DFT results

Within r²SCAN+rVV10, an O atom (bonded to C, and to Ru of the surface; one of 3 alike) of intact adsorbed W(CO)6 on O(2×2)/Ru(0001) surface with hcp-site O at 1/4 ML coverage (surface coverage 0.99 nm⁻²) (remark: at best metastable, as a reacted form is lower) is found to have an O–C bond length of 1.24 Å, an O–Ru bond length to the surface of 2.11 Å and a height h above the top non-H atom of the adsorbate-free slab of 0.9 Å.
Within r²SCAN+rVV10, an O atom (in C5H13O2Si; bonded to C and Si, and to Hf of the surface; one of 2 alike) of the adsorbed product of the step O-H* + Si(nPr)(OMe)3 → O-Si(nPr)(OMe)2* + MeOH on hydroxylated m-HfO2(-111) slab with 2.3 singly coordinated and 2.3 bridge-bonded OH groups per nm² of surface (surface coverage 0.76 nm⁻²) (remark: the product may have lower forms) is found to have an O–C bond length of 1.43 Å, an O–Si bond length of 1.75 Å, an O–Hf bond length to the surface of 2.25 Å and a height h above the top non-H atom of the adsorbate-free slab of 0.4 Å.
Within r²SCAN+rVV10, an O atom (in C4H11OSi; bonded to C and Si; accepting 2 H bonds from O) of the adsorbed product of the step O-H* + SiMe3(OEt) → O-SiMe2(OEt)* + CH4 on SiO2(101) (α-cristobalite, single SiOH: 4.9 nm⁻²) (surface coverage 0.61 nm⁻²) (remark: the product may have lower forms) is found to have an O–C bond length of 1.45 Å, an O–Si bond length of 1.68 Å, a minimum H···A hydrogen-bond distance with this atom as acceptor A and O as donor of 1.84 Å and a height h above the top non-H atom of the adsorbate-free slab of 1.2 Å.
An O atom (in C3H5O2; bonded to C, and to Zr of the surface) of reacted EtCOOH (split into C3H5O2 (on Zr) and H (on O)) on hydroxylated (-111) surface of monoclinic ZrO2 with 4.5 bridging OH groups per nm² (surface coverage 0.75 nm⁻²) was studied in r²SCAN+rVV10 (remark: other products may be lower), where its O–C bond length equals 1.29 Å, its O–Zr bond length to the surface equals 2.18 Å and its height h above the top non-H atom of the adsorbate-free slab equals 0.9 Å.
Within r²SCAN+rVV10, an O atom (in C8H10O2Ru; bonded to C, and to W of the surface) of reacted tricarbonyl(2,3-dimethylbutadiene)ruthenium (split into C8H10O2Ru (on W) and CO (on W)) on bare W(110) (coverage 0.88 per nm²) (remark: other products may be lower) is found to have an O–C bond length of 1.31 Å, an O–W bond length to the surface of 2.09 Å and a height h above the top non-H atom of the adsorbate-free slab of 2.1 Å.
Within r²SCAN+rVV10, an O atom (in C5H2F6O2; bonded to C, and to Si of the surface; accepting an H bond from O) of reacted hexafluoroacetylacetone (enol) (inserted into a surface Si-Si bond) on dimerized Si(100) (2×1) fully covered by OH/H pairs, one per dimer, with the OH groups in line along one side of the row (surface coverage 0.85 nm⁻²) (remark: other products may be lower) is found to have an O–C bond length of 1.43 Å, an O–Si bond length to the surface of 1.67 Å, a length of the hydrogen bond accepted from oxygen, measured between H and the acceptor of 1.80 Å and a height h above the top non-H atom of the adsorbate-free slab of -0.2 Å.
An O atom (in C8H10O2Ru; bonded to C; one of 2 alike) of the adsorbed product of the step Ru(dmbd)(CO)3 → Ru(dmbd)(CO)2* + CO (dmbd = 2,3-dimethylbutadiene) on (0001)-oriented β-Si3N4 with surface concentrations of 6.0 × 10¹⁴ NH2/cm² and 6.0 × 10¹⁴ NH/cm² (surface coverage 0.67 nm⁻²) was studied in r²SCAN+rVV10 (remark: the product may have lower forms), where its O–C bond length equals 1.16 Å and its height h above the top non-H atom of the adsorbate-free slab equals 2.2 Å.
Within r²SCAN+rVV10, an O atom (bonded to C; one of 3 alike) of intact adsorbed Mo(CO)6 on bare Mo(110) (coverage 0.89 per nm²) (remark: partly dissociated, with a bond stretched by over 18%) is found to have an O–C bond length of 1.14 Å and a height h above the top non-H atom of the adsorbate-free slab of 4.3 Å.
Within r²SCAN+rVV10, an O atom (bonded to C, and to Al and Ru of the surface) of intact adsorbed acetic acid on clean RuAl(110) (surface coverage 1.00 nm⁻²) is found to have an O–C bond length of 1.35 Å, an O–Al bond length to the surface of 1.93 Å, an O–Ru bond length to the surface of 2.21 Å and a height h above the top non-H atom of the adsorbate-free slab of 1.6 Å.
An O atom (in C2F3O2; bonded to C; accepting 2 H bonds from O) of the adsorbed product of the step OH* + CF3COOH → O2CCF3* + H2O on hydroxylated MgO(111), with 13.1 bridging OH per nm² (coverage 1.09 per nm²) was studied in r²SCAN+rVV10 (remark: the product may have lower forms), where its O–C bond length equals 1.22 Å, its minimum H···A hydrogen-bond distance with this atom as acceptor A and O as donor equals 1.89 Å and its height h above the top non-H atom of the adsorbate-free slab equals 2.1 Å.
An O atom (bonded to C, and to Cu of the surface; accepting an H bond from O) of intact adsorbed acetylacetone (enol) on clean Cu(111) (surface coverage 1.14 nm⁻²) was studied in r²SCAN+rVV10, where its O–C bond length equals 1.27 Å, its O–Cu bond length to the surface equals 2.27 Å, its length of the hydrogen bond accepted from oxygen, measured between H and the acceptor equals 1.57 Å and its height h above the top non-H atom of the adsorbate-free slab equals 2.4 Å.
An O atom (in C5H7O2; bonded to C, and to Al of the surface; accepting an H bond from O; one of 2 alike) of reacted acetylacetone (enol) (split into C5H7O2 (on Al) and H (on O)) on bare α-Al2O3(0001) (coverage 0.73 per nm²) was studied in r²SCAN+rVV10 (remark: other products may be lower), where its O–C bond length equals 1.28 Å, its O–Al bond length to the surface equals 1.88 Å, its length of the hydrogen bond accepted from oxygen, measured between H and the acceptor equals 2.04 Å and its height h above the top non-H atom of the adsorbate-free slab equals 2.0 Å.
An O atom (bonded to C) of intact adsorbed CO on clean Ir(111) (surface coverage 0.98 nm⁻²) was studied in r²SCAN+rVV10, where its O–C bond length equals 1.15 Å and its height h above the top non-H atom of the adsorbate-free slab equals 3.2 Å.
Interstitial F next to interstitial O in 4H-SiC [P63mc] (4H polytype, charge -1, Cs symmetry) was studied in HSE06 at r²SCAN's lattice, where its O–C bond length at the defect equals 1.418 Å and its d_min(F–Si) at the defect equals 1.853 Å.
An O atom (bonded to C; one of 3 alike) of intact adsorbed Co(CO)3(NO) on CoSi2(111) without adsorbates, its outer trilayer consisting of one Co plane between two Si planes (surface coverage 0.91 nm⁻²) was studied in r²SCAN+rVV10 (remark: at best metastable, as a reacted form is lower), where its O–C bond length equals 1.14 Å and its height h above the top non-H atom of the adsorbate-free slab equals 3.5 Å.
Within r²SCAN+rVV10, an O atom (in C6H15O3Si; bonded to C and Si; accepting an H bond from O; one of 2 alike) of the adsorbed product of the step O-H* + Si(OEt)4 → O-Si(OEt)3* + EtOH on amorphous InGaZnO4 surface with OH at an areal density of 6.9 nm⁻² (surface coverage 0.86 nm⁻²) (remark: one small patch, and a learned potential made the glass; the surface is metastable, as it has a lower form; the product may have lower forms) is found to have an O–C bond length of 1.43 Å, an O–Si bond length of 1.64 Å, a length of the hydrogen bond accepted from oxygen, measured between H and the acceptor of 2.01 Å and a height h above the top non-H atom of the adsorbate-free slab of 1.5 Å.
Within r²SCAN+rVV10, an O atom (in C2H3O; bonded to C, and to 3 Ta of the surface) of reacted acetic acid (split into C2H3O (on Ta) and OH (on Ta)) on clean Ta(110) (surface coverage 0.81 nm⁻²) (remark: other products may be lower) is found to have an O–C bond length of 1.47 Å, a min. O-Ta bond length (to surface) of 2.14 Å, a longest adsorbate–surface O–Ta bond of 2.31 Å and a height h above the top non-H atom of the adsorbate-free slab of 1.3 Å.
An O atom (bonded to C) of intact adsorbed CO on bare TiN(100) (coverage 0.86 per nm²) was studied in r²SCAN+rVV10, where its O–C bond length equals 1.14 Å and its height h above the top non-H atom of the adsorbate-free slab equals 3.2 Å.
Within r²SCAN+rVV10, an O atom (bonded to C, and to Si of the surface; accepting an H bond from O) of intact adsorbed hexafluoroacetylacetone (enol) on bare NiSi(010), in the setting Pnma, whose b is the shortest axis (coverage 0.89 per nm²) (remark: the thin slab distorts; the surface is metastable, as it has a lower form) is found to have an O–C bond length of 1.43 Å, an O–Si bond length to the surface of 1.77 Å, a length of the hydrogen bond accepted from oxygen, measured between H and the acceptor of 1.50 Å and a height h above the top non-H atom of the adsorbate-free slab of 1.7 Å.
An O atom (bonded to C) of intact adsorbed CO on clean AlN(10-10) (surface coverage 1.08 nm⁻²) was studied in r²SCAN+rVV10, where its O–C bond length equals 1.13 Å and its height h above the top non-H atom of the adsorbate-free slab equals 2.7 Å.
Within r²SCAN+rVV10, an O atom (in CH3O2; bonded to C, and to Si of the surface) of reacted HCOOH (turned into CH3O2 (with H from the slab, on Si)) on Si0.5Ge0.5(100)(2×1) surface with one hydrogen atom bonded to each end of every dimer (surface coverage 0.82 nm⁻²) (remark: one random arrangement of the alloy; other products may be lower) is found to have an O–C bond length of 1.42 Å, an O–Si bond length to the surface of 1.65 Å and a height h above the top non-H atom of the adsorbate-free slab of 1.4 Å.